{"compound": "ordered Mg0.2Cd0.8Se0.4Te0.6", "space_group": "R3m, No. 160", "system": "(11-20) facet, 6.7 Å thick layer", "method": "BEEF-vdW", "ionization energy [eV]": 5.7}
{"compound": "Rb2AgBiCl6", "space_group": "I4/m, No. 87", "system": "(100) facet, 11.0 Å thick layer", "method": "r2SCAN+D3(BJ)-ATM", "ionization energy [eV]": 6.0}
{"compound": "Cs5AgBr4", "space_group": "I4/mmm", "system": "(110) surface, 7.2 Å film", "method": "GGA-PBEsol", "ionization energy [eV]": 3.7}
{"compound": "ordered Mg0.5Cd0.5S0.25Te0.75", "space_group": "Cm, No. 8", "system": "(010) facet, 8.9 Å thick layer", "method": "TASK", "ionization energy [eV]": 6.0}
{"compound": "Al2BP3", "space_group": "Imm2", "system": "(100) surface, 5.4 Å film", "method": "HSE12s", "ionization energy [eV]": 5.9}
{"compound": "KNaZnSe2", "system": "(001) film, about 8 Å thick (on the ordered crystal's own axes)", "method": "HISS", "ionization energy [eV]": 5.5}
{"compound": "Na4TlI5", "space_group": "Immm", "system": "(100) surface, 9.1 Å film", "method": "mTASK", "ionization energy [eV]": 5.4}
{"compound": "Mg4SeTe3", "space_group": "R3m", "system": "(11-20) surface, 8.9 Å film", "method": "HSEsol", "ionization energy [eV]": 6.4}
{"compound": "Al2O3", "space_group": "C2/c, No. 15", "system": "(010) facet, 11.5 Å thick layer", "method": "HSE06", "ionization energy [eV]": 8.2}
{"compound": "ScB4", "space_group": "P4/mbm, No. 127", "system": "(100) facet, 3.5 Å thick layer", "method": "HSE06", "ionization energy [eV]": 4.4}
{"compound": "Nb2O3", "space_group": "R-3, No. 148", "system": "(10-11) facet, 12.5 Å thick layer", "method": "vdW-DF3-opt2", "ionization energy [eV]": 4.8}
{"compound": "HgZn2O3", "space_group": "Fdd2, No. 43", "system": "(010) facet, 15.3 Å thick layer", "method": "BEEF-vdW", "ionization energy [eV]": 5.8}
{"compound": "K2UO4", "space_group": "I4/mmm, No. 139", "system": "(001) facet, 6.6 Å thick layer", "method": "HSE06", "ionization energy [eV]": 4.7}
{"compound": "Sr2SnO4", "space_group": "Cmce, No. 64", "system": "(110) facet, 13.0 Å thick layer", "method": "GGA-PBEsol", "ionization energy [eV]": 5.3}
{"compound": "CsTl2NbTe4", "space_group": "I-42m", "system": "(001) surface, 9.0 Å film", "method": "r2SCAN+D3(BJ)", "ionization energy [eV]": 5.4}
{"compound": "Tl2ZrF6", "space_group": "P-3m1, No. 164", "system": "(10-10) facet, 10.5 Å thick layer", "method": "GGA-PBEsol", "ionization energy [eV]": 7.3}
{"compound": "Na2UI6", "space_group": "R-3, No. 148", "system": "two-dimensional (2D) nanosheet, 2-layer-thick film", "method": "TASK", "ionization energy [eV]": 6.1}
{"compound": "HfS2Cl2", "system": "Te_Cl center in a sheet, 1 in every 12 substituted", "method": "HSE06", "remark": "doubtful", "ionization energy [eV]": 6.6}
{"compound": "Sb2SeS2", "system": "two-dimensional (2D) nanosheet", "method": "GGA-PBEsol", "ionization energy [eV]": 5.2}
{"compound": "Cs2Sb2Al2O7", "space_group": "P-3m1", "system": "(10-11) surface, 8.7 Å film", "method": "HISS", "ionization energy [eV]": 5.5}
{"compound": "Ga5N2PAs2", "space_group": "R3m, No. 160", "system": "(11-20) facet, 5.5 Å thick layer", "method": "GGA-PBEsol", "remark": "doubtful: the cell's symmetry or starting geometry may have kept it from a lower structure", "ionization energy [eV]": 5.1}
{"compound": "Ga2Al3Sb5", "space_group": "I-4m2", "system": "(100) surface, 4.3 Å film", "method": "r²SCAN", "ionization energy [eV]": 5.3}
{"compound": "In2Ga2AsSb3", "space_group": "P3m1", "system": "(11-20) surface, 6.6 Å film", "method": "r²SCAN", "ionization energy [eV]": 5.1}
{"compound": "TaMoReS6", "system": "neutral S vacancy (next to 1 Re and 2 Ta) in a sheet, 27-atom cell", "method": "vdW-DF3-opt1", "ionization energy [eV]": 5.8}
{"compound": "Ca2NbN3", "space_group": "C2/c, No. 15", "system": "(001) facet, 7.9 Å thick layer", "method": "HSE06", "ionization energy [eV]": 4.1}
{"compound": "MgB2C2", "space_group": "Pnnm, No. 58", "system": "(001) facet, 5.5 Å thick layer", "method": "r²SCAN", "ionization energy [eV]": 5.2}
{"compound": "Na2ZnSiSe4", "space_group": "I-4, No. 82", "system": "(100) facet, 6.7 Å thick layer", "method": "r²SCAN", "ionization energy [eV]": 5.9}
{"compound": "Cs2KCrBr6", "space_group": "Fm-3m, No. 225", "system": "(110) facet, 11.8 Å thick layer", "method": "GGA-PBEsol", "ionization energy [eV]": 5.4}
{"compound": "Sb2SeTe2", "space_group": "C2/m, No. 12", "system": "two-dimensional (2D) nanosheet, 2-layer-thick film", "method": "LDA", "ionization energy [eV]": 5.0}
{"compound": "Cd4MnS4Se", "space_group": "I-4", "system": "(100) surface, 13.8 Å film", "method": "GGA-PBEsol", "ionization energy [eV]": 5.2}
{"compound": "CaBiO2I", "space_group": "I4mm, No. 107", "system": "(100) facet, 9.9 Å thick layer", "method": "GGA-PBEsol", "ionization energy [eV]": 4.3}
{"compound": "Li2SeI6", "space_group": "R-3, No. 148", "system": "two-dimensional (2D) nanosheet, 2-layer-thick film", "method": "r2SCAN+D3(BJ)", "ionization energy [eV]": 6.6}